Simulation summary

According to transition-state theory on RPBE with r2SCAN+rVV10's prefactor, a single Mn adatom at an A step (with a square microfacet) of Al(111) (remark: the same calculation in r2SCAN+rVV10 missed its lab check on barriers; the adatom is metastable, as it's lower once it enters or rearranges the surface; the prefactor is assumed, and may be tenfold off; only a scale, as the barrier is under 3 kT) has a push-out rate per path for descending the step at 25 °C of 2.1e+12 s⁻¹, a push-out rate per path for descending the step at 100 °C of 2.1e+12 s⁻¹, a push-out rate per path for descending the step at 250 °C of 2.1e+12 s⁻¹ and a push-out rate per path for descending the step at 400 °C of 2.1e+12 s⁻¹. At the transition-state theory on RPBE//r2SCAN+rVV10 level, the etch step CH3Cl(g) → CH3 (on 1 O) + Cl (on 1 Ti), with the surface's Ti-O parted (CH3Cl breaking its C-Cl bond) on bare anatase TiO₂(001) (1.28 nm² surface cell) (remark: not checked against measurements; the surface is metastable, as it has a lower form) shows a log10 of the rate in s⁻¹ at which a free site reacts over the barrier with the gas at 1 Torr, 25 °C of -15.4, a log10 of the rate in s⁻¹ at which a free site reacts over the barrier with the gas at 1 Torr, 250 °C of -8.1 and a log10 of the rate in s⁻¹ at which a free site reacts over the barrier with the gas at 1 Torr, 600 °C of -4.0. At the hybrid DFT (HSE06) level, the point defect Sc_C in C (Fd3̄m) (charge 0, spin 1/2, about Cs symmetry, nucleus: C with 4 C at 1.52 to 1.55 Å, 2.23 Å from the atom with the most spin, mean of 2 alike) shows an isotropic ¹³C hyperfine coupling constant of 29.7 MHz, an axial component b of the carbon-13 hyperfine tensor (A∥ = a + 2b) of 3.77 MHz, a net spin within the atom's Voronoi cell of 0.030 electrons, a s-orbital spin population in the atom's PAW sphere of 0.004 electrons and a N_p↑ − N_p↓ in the atom's PAW sphere of 0.018 electrons. According to HISS, the N_O substitutional defect near the Al₂O₃/Al₀.₂₅Ga₀.₇₅N(0001) interface (4.7 Å into amorphous Al₂O₃ from interface 1 (Ga face, (0001), of Al₀.₂₅Ga₀.₇₅N), site bonded to 3 Al) (remark: one site in one model; one charge is only metastable; the glass itself may hold the carrier; includes a wider rearrangement of the stack; the same calculation in HSE06 missed its lab check) has a thermodynamic charge-state transition energy (+3/+2) from the valence band top of Al₀.₂₅Ga₀.₇₅N of -0.29 eV. According to ωB97M-V//ωB97X-D3(BJ), the gas-phase dissociative ionization e⁻ + VCl3(NEt2) → VCl3 + NEt2⁺ (rearranged) + 2 e⁻ (remark: not checked against measurements) has a 0 K thermochemical limit for the reaction of 7.65 eV. According to DFT (r2SCAN), an O atom (bonded to 3 Ga; 3.89 Å from the defect) at interstitial H (charge -1; as a hydroxyl; nearest metals Ga at 2.3 Å, Ga at 2.3 Å, Ga at 2.4 Å, Ga at 2.5 Å and Ga at 2.9 Å) in am-Ga₂O₃ (remark: such values missed their lab check; a learned potential made the glass; metals trap two of the electrons; includes a lasting rearrangement of the glass) has a C_Q(¹⁷O) of 5.33 MHz and a quadrupole asymmetry parameter η of 0.26. According to DD-r2SCAN, a nearest-neighbor Ti_Si–Hᵢ pair in β-Si₃N₄ (M_tot = 1 μ_B at q = 0, M_tot = 0 μ_B at q = -1, metastable state at q = 0) (remark: a lower electronic state was found; one vibration describes it poorly; such values missed their lab check) has a Huang–Rhys factor in charge state 0, starting from the geometry of charge state -1 of 13, an effective phonon frequency ħΩ for charge state 0 in the 0/-1 configuration coordinate diagram of 154 meV, a Huang–Rhys factor in charge state -1, starting from the geometry of charge state 0 of 53 and an effective phonon frequency ħΩ for charge state -1 in the 0/-1 configuration coordinate diagram of 77 meV. According to ωB97X-D3(BJ), the exchange reaction MoO₂Cl₂(g) + BBr₃(g) → MoO₂BrCl(g) + BBr₂Cl(g) has a reacting Mo-Cl bond length in reactant 1 of 2.24 Å, a first-reactant Mayer bond order for the Mo–Cl bond that undergoes reaction of 1.00, a Mo Hirshfeld charge (first reactant) of 0.89 e, a R_B–Br (reacting bond in reactant 2) of 1.89 Å, a BO_Mayer(B–Br) of the reacting bond in reactant 2 of 1.38 and a Hirshfeld partial charge on the B atom of the second reactant of 0.09 e.